With r2SCAN on r2SCAN+rVV10 geometries, we obtain for a vacuum-separated ZrO$_{2}$ (011) slab containing 8 cation layers and constructed from the monoclinic structure (space group P21/c) (H$_{2}$O coverage of 3 per 38 Å² on each side) (remark: the same calculation in r2SCAN+rVV10 missed its lab check) a surface energy γ (mean of both faces, relative to the crystal and free H2O at 0 K) of -0.2 J/m2 and a total-energy change on adsorption per H$_{2}$O added to the pristine slab (negative if stabilizing) of -1.439 eV.